First-principles data

orthorhombic ZrMoIr$_{2}$Si$_{2}$(010) in No. 26, d$_{slab}$ = 7.2 Å
functional: DFT (PBEsol)
average nearest-neighbor distance: 2.459 Å
slab thickness between the outermost nuclei: 5.901 Å
shortest nearest-neighbor distance: 2.315 Å

Ga2AlN2As in P3m1, C substituting for N (next to 4 Ga), 1 in 8
functional: DFT (PBEsol)
lattice constant a: 3.377 Å
unit cell dimension c: 8.798 Å
doped-site bond distance d$_{avg}$, averaged over the 4 nearest neighbours: 1.985 Å
relative change in mean atomic volume: -0.246 %

MgCdZn4O6 in P3
functional: DFT-LDA
electron band mass: 0.16 m_e

FeB-type TiSi(100), d$_{slab}$ = 9.8 Å
functional: DFT (PBE)
γ$_{surf}$: 2.31 J m⁻²

YScAl4N6 in Pm
functional: HSE06 hybrid DFT
remark: doubtful: it includes the strain energy of another functional's geometry
E$_{mix}$ (ref. YSc$_{5}$N$_{6}$ and YAl$_{5}$N$_{6}$, both P2/m): 93.61 meV/atom

Al2InGaTe4 in I222
functional: DFT (PBEsol)
cell volume per atom: 27.4 Å3/atom

2H-AlP(10$\bar{1}$0), d$_{slab}$ = 6.7 Å
functional: DFT (PBE)
ionization potential (IP): 5.76 eV

hexagonal LaAu$_{2}$(10$\bar{1}$1) in No. 191, d$_{slab}$ = 8.1 Å
functional: DFT (PBEsol)
density of states within about 0.2 eV of the Fermi energy: 0.750 states/eV per atom

RuB$_{2}$, film, in (100) orientation,, ≈7 Å thick, Ru → Ir substitution at the outermost Ru sites
functional: r2SCAN+rVV10
density of states within about 0.2 eV of the Fermi energy: 0.284 states/eV per atom

tetragonal IrRh$_{4}$Al$_{5}$ in No. 83, $\mathrm{Hg_{Al}}$ center (next to 8 Rh), substitution level 1/15
functional: DFT (PBE)
density of states within about 0.4 eV of the Fermi energy: 0.250 states/eV per atom

NbTiS4 in P-6m2, neutral Nb-on-Ti antisite, 24-atom cell, from the pure elements
functional: PBE+D3(BJ)
formation energy: 0.57 eV

CoPtNi in P2/m, (001) surface, 12.8 Å film
functional: DFT (PBE)
γ$_{surf}$: 1.37 J m⁻²

trigonal ordered GaTe$_{0.5}$Se$_{0.5}$ in No. 156, two-dimensional (2D) nanosheet, 4-layer stack
functional: PBE+D3(BJ)
electron affinity χ: 4.04 eV

Hf2TiN3 in Immm, (001) surface, 14.0 Å film
functional: DFT (PBEsol)
average nearest-neighbor distance: 2.147 Å
slab thickness between the outermost nuclei: 12.30 Å
shortest nearest-neighbor distance: 2.050 Å

orthorhombic ordered Sc$_{0.6}$In$_{0.4}$N(010) in No. 71, d$_{slab}$ = 9.1 Å
functional: rev-vdW-DF2
ionization potential (IP): 4.26 eV

hexagonal Ta$_{5}$NbN$_{6}$(10$\bar{1}$0) in No. 189, d$_{slab}$ = 9.0 Å
functional: DFT-LDA
vacuum work function: 4.75 eV

beta-NiS(11$\bar{2}$0), d$_{slab}$ = 14.1 Å
functional: DFT-LDA
density of states within about 0.2 eV of the Fermi energy: 0.411 states/eV per atom

orthorhombic MgSiN$_{2}$ in No. 33, $\mathrm{O_{N}}$ center (site 1 of 2), doped with 6.25% oxygen
functional: TPSS
theoretical largest gap near E$_{F}$: 3.474 eV
theoretical occupied-unoccupied gap: 0.000 eV
observed: undoped MgSiN2 (Pna21): band gap = 5.6 eV (X-ray emission and absorption)

Ni7Si4 in P-6m2, Ga substituting for Si (11-fold site), 25% Ga
functional: LAK
remark: doubtful: the average over energy may be far from the value at the Fermi level itself, and can even change the other way
density of states within about 0.4 eV of the Fermi energy: 0.529 states/eV per atom

γ-Y$_{2}$Si$_{2}$O$_{7}$(010), d$_{slab}$ = 10.8 Å
functional: DFT (PBEsol)
γ$_{surf}$: 1.09 J m⁻²

rhombohedral CaGa$_{2}$As$_{2}$(11$\bar{2}$0) in No. 166, d$_{slab}$ = 4.0 Å
functional: MS2
remark: doubtful: it includes the strain energy of another functional's geometry
γ$_{surf}$: 0.65 J m⁻²

Si-III(110), H-terminated 7.0 Å slab
functional: rSCAN
remark: doubtful: it includes the strain energy of another functional's geometry
surface formation energy with respect to the bulk and H$_{2}$ molecules: -0.012 J m⁻²

AgSc, film, in (110) orientation,, ≈7 Å thick, Sc → La substitution at the outermost Sc sites
functional: DFT (PBEsol)
density of states within about 0.2 eV of the Fermi energy: 1.204 states/eV per atom

Hg2SeTe in P3m1, (11-20) surface, 11.2 Å film
functional: HSE06 hybrid DFT
electron affinity χ: 4.40 eV

HfSiTe in P4/nmm, (100) surface, 5.5 Å film
functional: WC
remark: doubtful
density of states within about 0.2 eV of the Fermi energy: 0.493 states/eV per atom

orthorhombic HfSn$_{2}$GeO$_{8}$ in No. 71, $\mathrm{In_{Sn}}$ center, substitution level 1/4
functional: r2SCAN meta-GGA
lattice constant a: 6.287 Å
lattice constant b: 6.685 Å
unit cell dimension c: 6.684 Å
doped-site bond distance d$_{avg}$, averaged over the 6 nearest neighbours: 2.137 Å
relative change in mean atomic volume: 1.410 %

cubic CaF$_{2}$ in No. 225
functional: HSE06@PBE
theoretical E$_{g}$: 9.51 eV
observed: band gap = 12.0 eV (298 K)

orthorhombic ordered W$_{0.75}$Mo$_{0.25}$(010) in No. 71, d$_{slab}$ = 8.9 Å
functional: SevenNet-l3i5 (machine-learned potential)
γ$_{surf}$: 2.95 J m⁻²

4Hb-TaSe$_{2}$ in No. 194, two-dimensional (2D) nanosheet, 3-layer stack
functional: DFT-LDA
vacuum work function: 5.05 eV

tetragonal ordered Sc$_{0.8}$In$_{0.2}$N(110) in No. 139, d$_{slab}$ = 9.1 Å
functional: r2SCAN meta-GGA
ionization potential (IP): 3.95 eV

monoclinic Ga$_{2}$ScN$_{3}$ in No. 8
functional: DFT (PBE)
harmonic mean of the directional hole effective masses: 0.820 m_e
Voigt–Reuss–Hill shear modulus: 68.78 GPa
VRH Young's modulus: 179.7 GPa
ω$_{max}$(Γ) of the simulation cell: 680.5 cm⁻¹
Hill-averaged Poisson ratio: 0.306
longitudinal sound velocity v$_{l}$ (polycrystalline): 7.062 km s⁻¹

InGa2P3 in Imm2, (010) surface, 11.8 Å film
functional: WC
electron affinity χ: 4.46 eV